Crystal, Space group, Theory, Result
ScAlTeO6, P-31c, r²SCAN shifted to the HSE06 gap, "threshold energy for direct absorption of 1 per micrometer 5.49 eV; calculated absorption onset relative to the band gap 0.20 eV; threshold energy for direct absorption of 10 per micrometer 5.95 eV; α_direct at λ = 589 nm 0.00 per μm; ideal solar cell efficiency η (thickness L = 0.5 μm, direct absorption) 0.0 %"
KScGe2Cl8, P-1, r²SCAN+rVV10 shifted to the HSE06 gap, refractive index at 589 nm in a direction 51° from the a axis 1.89; principal refractive index at 589 nm (36° from b) 1.97; refractive index at 589 nm in a direction 39° from the a axis 2.00
Ba2ScIrO6, Fm-3m, r²SCAN, reflectance trough wavelength 400 nm; reflectance at the dip 10 %
La5AgTe4, Immm, r²SCAN+rVV10, reflectivity at 450 nm 23 %; reflectivity at 550 nm 19 %; reflectivity at 633 nm 26 %; reflectivity at 650 nm 28 %